When interstitial Li in GaAlSb2 (P-4m2) (an ordered alloy) is calculated with DD-RSH-CAM + a hydrogenic model with r2SCAN's band mass (remark: a lower state may be missing; spin-orbit coupling matters here, and is left out; this method missed its lab check), the (+/0) donor level above the valence band is 1.15 eV and the (+/0) donor level below the conduction band is 0.01 eV. When polar orthorhombic (Pca21) Hf0.5Zr0.5O2 with Sr on 3.12% of the cation sites and compensating vacancies on 1.56% of the O sites ((001) film at +3% biaxial strain, one quasi-random Zr16Hf15SrO63 cell, uniform polarization reversal with the polar and spacer layers swapping roles) is calculated with DFT-LDA (remark: not checked against measurements), the ΔE between final and initial polarization states, E_final − E_initial, with dopants kept on their original sites is 10.3 meV per formula unit and the P_s = ΔP/2 along the c axis is 42.3 μC cm⁻². We ran r2SCAN on r2SCAN+rVV10 geometries on a Nb atom (in Cl3Nb; bonded to 3 Cl, and to 4 Si and 4 Ni of the surface) of reacted NbCl5 (split into Cl3Nb (on Ni and Si), Cl (on Si) and Cl (on Ni and Si)) on clean (010) face of orthorhombic NiSi (Pnma, shortest axis b) (coverage 0.89 × 10¹⁴ cm⁻²) (remark: the thin slab distorts; the surface is metastable, as it has a lower form; other products may be lower) and found that its Bader atomic charge q(Nb) in the electronic ground state is 1.34 e, its Q_Bader of Nb (final state, incl. core-hole charge) is 0.80 e and its change in adsorbate Bader electron population from the ground state to the core-hole state (overestimates electron transfer) is 1.48. We ran GGA-PBEsol on the band of the symmetric Mo-O stretch of O bonded to In and Mo (one mode per cell) at the reacting site after the step MoO2Cl2 → MoO2Cl* + Cl* on bare bixbyite In2O3(111) (1.8 nm² cell) (remark: other bonds also changed, which the equation doesn't show; the product may have lower forms) and found that its avg. bond length (stretching bonds) is 1.740 Å. When polar orthorhombic (Pca21) HfO2 with Gd on 6.25% of the cation sites and F on 3.12% of the anion sites (stress-free, one quasi-random Hf30Gd2O62F2 cell, uniform polarization reversal through the tetragonal structure) is calculated with GGA-PBEsol (remark: the same calculation in r2SCAN+rVV10 missed its lab check; the tetragonal structure is distorted; real films switch at far lower fields), the intrinsic coercive field from max. dE/dP along the path, forward switching is 16.7 MV/cm and the homogeneous-switching coercive field from the path's steepest slope, backward is 16.0 MV/cm. We ran LDA on r2SCAN+rVV10 geometries on a shorted capacitor of polar (Pca21) Hf0.5Zr0.5O2 (001) on Ti-ended TiN(111) and under Al(111) (8 cation planes thick, ordered alloy, rock-salt TiN and fcc Al strained to fit the film, abrupt single-domain model, polarization counted from cubic fluorite, at the bottom electrode) (remark: the same calculation in r2SCAN+rVV10 missed its lab check; the top electrode is strained by up to 6.9%; an electrode reconstructed; includes any change in the interface's bonding) and found that its change in electron Schottky barrier height on polarization reversal (P away from minus toward the electrode) is 0.55 eV. We ran r2SCAN-D4/SMD//B3LYP-D4 on F⁻-induced Si–Si bond scission in the silicon model cluster SiF3–SiH(SiH3)2 in water (3 additional explicit water molecules, 1 M etchant, associative mechanism) (remark: this method missed its lab check) and found that its free energy of activation ΔG_act (25 °C, max. rise from reactants or any prior minimum) is 48.8 kJ mol⁻¹ and its common logarithm of the transition-state theory (TST) rate per bond per second in 1 molar etchant at 25 °C is 4.2. When C on O's site next to Si on Hf's site in HfO2 (Pca21) (charge +1, spin 1/2, on the O site with 4 Hf at a mean 2.18 Å, about C1 symmetry, nucleus: Hf with 6 O at 1.99 to 2.28 Å and 1 C at 2.35 Å, 2.35 Å from the atom with the most spin) is calculated with r2SCAN on HSE06 geometries (remark: the electron may be partly the host's own; the isotropic part lacks core polarization), the A_iso(¹⁷⁷Hf) is -12.3 MHz and the axial part (A∥ − A_iso)/2 of the ¹⁷⁷Hf hyperfine tensor is -0.88 MHz. When In2O3 (Ia-3) with B on 6.25% of the In sites (1.9×10²¹ cm⁻³) (periodic array of neutral dopants, site beside 6 O, at the undoped r2SCAN lattice, site symmetry 1, no spin-orbit coupling) is calculated with HSE06 on r2SCAN geometries (remark: not checked against measurements; another form is close in energy, and other methods may prefer it), the theoretical mean energy of the in-gap impurity band above the valence band maximum is 0.16 eV, the theoretical bottom of the impurity band in the band gap, measured from the valence band maximum is 0.08 eV, the theoretical in-gap impurity band maximum above the valence band edge is 0.24 eV, the fractional occupation of the impurity band in the band gap is 100 %, the in-gap IB weight on B is 0.0 % and the percentage of the dopant-induced band in the gap residing on the atoms next to boron is 60 %. We ran HSE on an O atom (bonded to 3 Al at 1.76 to 1.81 Å; 3.2 Å from the defect's centre; 0.3 Å into the amorphous Al2O3 from the interface) at interstitial H (charge +1; 1.5 Å into the amorphous SiO2 from the interface) in a stack of bilayer of a-Al2O3 on top of a-SiO2 (remark: one small model of the interface; includes a wider rearrangement of the stack) and found that its IAO atomic charge of oxygen in the electronic ground state is -0.91 e. We ran r²SCAN on an O atom (bonded to 3 In; 3.10 Å from the defect) at interstitial H (charge +1; as a hydroxyl; nearest metals In at 2.8 Å, Zn at 2.8 Å, In at 2.9 Å, Ga at 3.4 Å and In at 3.7 Å) in amorphous In-Ga-Zn oxide (In:Ga:Zn = 10:1:1) (remark: not checked against measurements; a learned potential made the glass; includes a lasting rearrangement of the glass; without the cell's charged background, about 0.2 eV higher per unit of positive charge; with the core hole its sign may differ) and found that its initial-state O 1s binding energy relative to the average for oxygen in the defect-free film is -0.33 eV and its initial-state O 1s core-level shift (CLS) from the same atom's binding energy in the pristine structure is 0.09 eV. When Mg on Hf's site next to Si on Hf's site in HfZrO4 (Pc) (polar orthorhombic phase, Hf and Zr in alternate (001) planes, charge -2, atom: Si with 4 O at 1.60 to 1.69 Å and 1 Zr at 2.92 Å, part of the defect) is calculated with PBEsol ΔSCF on r2SCAN geometries (remark: such values missed their lab check; the frozen core may make Si's shifts 10 to 20% too large), the Si 2p core-level binding energy shift relative to substitutional Si on the Hf site in charge state 0 is -0.53 eV. We ran r²SCAN on the 11 O atoms (those within 4 Å of the defect) at interstitial H (charge -1; as H on metal; nearest metals Ga at 1.8 Å, In at 1.9 Å, In at 3.0 Å, In at 3.6 Å and In at 3.7 Å) in amorphous In-Ga oxide (In:Ga = 1:1) (remark: not checked against measurements; a learned potential made the glass; usually not the lowest form at this charge; includes a lasting rearrangement of the glass; without the cell's charged background, about 0.2 eV higher per unit of positive charge) and found that its mean initial-state chemical shift in O 1s binding energy with respect to the same sites in the defect-free host is -0.14 eV. We ran r2SCAN+rVV10 on rev-vdW-DF2 geometries on an ordered monolayer of the aminosilane C10H16F9NSi (O-H* + R-SiMe2(NMe2) → O-SiMe2R* + HNMe2, R = 1H,1H,2H,2H-perfluorohexyl) on hydroxylated (0001) surface of α-quartz SiO2 (geminal silanols, 9.7 OH/nm²) (grafting density 1.95 molecules/nm², 2 per simulation cell) (remark: this kind of calculation missed its lab check; such changes were mostly too negative) and found that its vacuum level shift ΔE_vac on coating, excluding band bending is -0.04 eV. We ran r²SCAN on an O atom (bonded to 2 Ga and 2 Zn; 3.97 Å from the defect) at an O vacancy holding two H (charge 0; as two H on metals; the missing O was bonded to 1 In, 1 Ga and 1 Zn; nearest metals Zn at 1.8 Å, Ga at 2.1 Å, In at 2.6 Å, Ga at 3.1 Å and Ga at 3.2 Å) in non-crystalline In–Ga–Zn oxide with [In]:[Ga]:[Zn] = 1:2:1 (remark: not checked against measurements; a learned potential made the glass; with the core hole its sign may differ) and found that its initial-state O 1s binding energy relative to the average for oxygen in the defect-free film is 0.64 eV and its initial-state O 1s core-level shift (CLS) from the same atom's binding energy in the pristine structure is -0.12 eV. We ran rev-vdW-DF2 on r2SCAN+rVV10 geometries on the reaction Si-N + HCl → Si-Cl + H-N of one molecule with one Si-N bond in amorphous-phase Si2N2O (at one Si–N bond (1.72 Å) chosen for its low-lying transition state, where the attacked Si has 1 O and 3 N neighbors and the leaving N has 3 Si, at 87° and 122° to the bond) (remark: barely checked against measurements; a learned potential made the glass; probably about 0.2 eV too low, to judge by coupled cluster on molecules; the highest of 2 saddles; the attacked bond doesn't fully break) and found that its transition-state energy relative to the gas-phase molecule and pristine glass is 0.43 eV and its activation energy relative to the molecule's lowest-energy state next to the bond is 0.10 eV. When an In atom (bonded to 6 O at 2.09 to 2.24 Å) in non-crystalline In–Ga–Zn oxide with [In]:[Ga]:[Zn] = 1:1:4 (pristine structure from quench run 5) is calculated with r2SCAN with semicore states (remark: such values missed their lab check, which had only other elements; a learned potential made the glass), the C_Q (e²qQ/h) of ¹¹⁵In is -171 MHz. We ran HSE06 on r2SCAN geometries on a Zn atom (bonded to 3 O; 3.61 Å from the defect) at an O vacancy with one H 3.6 Å away (charge -1; as H on metal; the missing O was bonded to 3 In and 1 Ga; the metals nearest to the vacant site are Zn at 1.5 Å, Ga at 1.6 Å, In at 2.5 Å, Zn at 2.8 Å and Zn at 3.5 Å) in non-crystalline In–Ga–Zn oxide with [In]:[Ga]:[Zn] = 3:1:2 (remark: such values missed their lab check; a learned potential made the glass; it may ionize in a larger cell; metals trap two of the electrons, and in HSE06 such forms are almost never as stable as charge +1) and found that its nuclear quadrupole coupling constant C_Q of ⁶⁷Zn is 49.9 MHz. When a C atom (in C2H6N; bonded to 3 H and N; 1.7 Å above the adsorbate-free surface's top heavy atom) of reacted Ti(NMe2)4 (split into C6H18N3Ti (on N and Si) and C2H6N (on Si)) on bare β-Si3N4(0001) (coverage 0.67 per nm²) is calculated with r2SCAN on r2SCAN+rVV10 geometries (remark: the surface is metastable, as it has a lower form; other products may be lower), the Bader atomic charge q(C) in the electronic ground state is 0.33 e, the Q_Bader of C (final state, incl. core-hole charge) is -0.78 e and the change in adsorbate Bader electron population from the ground state to the core-hole state (overestimates electron transfer) is 0.15. We ran RPBE//rev-vdW-DF2 on the reaction MoCp(CO)2(NO)* → MoCp(CO)(NO)* + CO* on Mo(110) precovered with 6.8 O per nm² (cell cross-section 1.75 nm^2) (remark: the barrier may be too high, as the path starts above the reactants' lowest state) and found that its E_TS − E(gas-phase reactant) is -1.59 eV and its ΔΔE_TS (covered − clean, each vs. gas phase) is 1.33 eV. We ran r2SCAN with a full core hole on the mean spectrum of 8 random O atoms in amorphous In-Ga-Zn oxide (In:Ga:Zn = 2:1:3) (defect-free, quenched sample 7, 1 eV broadening, energy scale calibrated to ZnO's measured peak) (remark: such values missed their lab check; a learned potential made the glass) and found that its O K-edge XANES onset energy at σ = 0.25 Mb is 532.00 eV, its O K-edge XAS centroid (528–548 eV) is 538.47 eV and its energy position E_max of the only O K-edge XAS maximum is 535.0 eV. When C on Al's site in wurtzite AlN (P63mc) (net spin 1 μB at charge -2 and 0 μB at charge -3, in a metastable form at charge -2) is calculated with DD-r2SCAN (remark: one charge is never the lowest (negative U); such barriers missed their lab check, and real ones can be far lower), the electron capture barrier E_b (classical, CCD, initial charge state q = -2) is 0.02 eV and the activation barrier for capture of an electron at charge -2, Marcus model is 0.03 eV. When an ordered monolayer of the silanetriol C12H28O3Si (O-H* + R-Si(OH)3 → O-Si(OH)2R* + H2O, R = dodecyl) on hydroxylated wurtzite ZnO(0001), with 5.6 bridging OH per nm² (grafting density 3.7 molecules/nm², 2 per simulation cell) is calculated with BEEF-vdW on rev-vdW-DF2 geometries (remark: not checked against measurements; the polar slab has an unscreened field; the silanes aren't cross-linked; protons moved, so the layer isn't quite the equation's product; includes a rearrangement of the surface), the SAM formation energy per molecule vs the unfunctionalized surface and gas-phase precursor (negative if exothermic) is -1.88 eV. We ran GGA-PBEsol on Ni/Ru(0001) (single adatom, 3% biaxial compression) (remark: the same calculation in r2SCAN+rVV10 missed its lab check on metal adatoms) and found that its adatom adsorption energy E_ads (gas-phase atom as zero, negative if bound) is -4.630 eV. When the breaking of the Si–C bond in Si(OH)3-CH2SiH3 (model cluster for SiC or SiCO) by aqueous HF (3 additional explicit water molecules, 1 M etchant, associative pathway, not the lowest path found) is calculated with PBE0-D3(BJ)/SMD//B3LYP-D4 (remark: this method missed its lab check), the free energy of activation ΔG_act (25 °C, max. rise from reactants or any prior minimum) is 158.6 kJ mol⁻¹. When K incorporated on the Al sublattice (K_Al) in YAG (Y3Al5O12) (at the 16a Wyckoff position with 6 O nearest neighbours, average distance 1.92 Å) is calculated with HSE (remark: this charge state isn't settled), the nearest-neighbor K-O distance (charge state +2) is 2.33 Å, the off-center displacement of K (charge state +2) is 0.65 Å, the nearest-neighbor K-O distance (charge state 0) is 2.37 Å, the off-center displacement of K (charge state 0) is 0.27 Å, the nearest-neighbor K-O distance (charge state -1) is 2.35 Å and the off-center displacement of K (charge state -1) is 0.17 Å. When a C atom (bonded to 2 H, N and C) of intact adsorbed HNEtMe on bare (111)-oriented copper surface (coverage 1.14 × 10¹⁴ cm⁻²) is calculated with r2SCAN on r2SCAN+rVV10 geometries (remark: the hole is probably overscreened in this small cell), the Q_Bader of C (final state, incl. core-hole charge) is -0.78 e and the change in adsorbate Bader electron population from the ground state to the core-hole state (overestimates electron transfer) is 0.37. When a Ga atom (bonded to 4 O; 2.75 Å from the defect) at interstitial H (charge +1; as a hydroxyl; nearest metals Ga at 2.6 Å, Ga at 2.6 Å, Ga at 2.7 Å, Ga at 3.1 Å and In at 3.3 Å) in amorphous indium gallium oxide with an atomic In:Ga ratio of 1:2 is calculated with r²SCAN (remark: not checked against measurements; a learned potential made the glass; includes a lasting rearrangement of the glass; without the cell's charged background, about 0.2 eV higher per unit of positive charge; with the core hole its sign may differ), the initial-state Ga 1s binding energy relative to the average for gallium in the defect-free film is 0.32 eV and the initial-state Ga 1s core-level shift (CLS) from the same atom's binding energy in the pristine structure is 0.23 eV. When the Sc-Be pair (Sc_Ga–Be_i) in wurtzite GaN (lowest-energy configuration for each charge state) is calculated with r²SCAN (remark: not checked against measurements), the min eig(P_ij), elastic dipole tensor, q = +2, E_F − E_VBM = 0 (positive for expansion) is 12.8 eV, the intermediate principal value of the elastic dipole tensor (positive = expansive) for charge state +2, Fermi level at the VBM is 15.8 eV and the most positive principal value of the elastic dipole tensor for charge state +2, Fermi level pinned at the VBM (positive for an expansive defect) is 18.9 eV. When the removal of one surface atom as NO(g) on initially bare NbN(100) with 5.2 × 10¹⁴ N cm⁻² replaced by O (0.78 nm^2 surface supercell) is calculated with RPBE//r2SCAN+rVV10 (remark: not checked against measurements; an upper bound; the slab may be too thin), the ΔE_rem (minimum over sites found, any ligands supplied by the surface) is 7.31 eV. We ran PBE0-D3(BJ)/SMD//B3LYP-D4 on Ge–Ge scission by F⁻ in aqueous media (germanium modeled as the Ge(GeH3)(OH)2–GeH3 cluster) (2 additional explicit water molecules, 1 M etchant, associative mechanism) (remark: this method missed its lab check) and found that its Gibbs energy change ΔG for forming the prereaction complex from the separated reactants at 25 °C is 10.2 kJ mol⁻¹, its ΔG of TS1 for Ge-F bond formation at 25 °C with respect to the separate reactants is 38.8 kJ mol⁻¹, its ΔG(INT1, adduct) at 25 °C relative to separated reactants is 37.4 kJ mol⁻¹, its ΔG_TS2 (Ge-Ge breaking, T = 25 °C, relative to the free reactants) is 92.8 kJ mol⁻¹, its ΔG of the second intermediate vs. separated reactants (bond broken, new group bound to the center, 25 °C) is 83.0 kJ mol⁻¹ and its Gibbs energy ΔG of transition state 3 (hydrogen transfer step) with respect to infinitely separated reactants at 25 °C is 103.0 kJ mol⁻¹. When the gas-phase protolysis SiF3I + HI → SiF2I2 + HF is calculated with PW6B95-D3(BJ)//ωB97X-D3(BJ), the heat of reaction ΔH at 298 K is 72.6 kJ mol⁻¹.